First-principles data

HSE06 predicts that LaSc2ZnN (P4/mmm, no. 123) has a compression modulus of 88 GPa.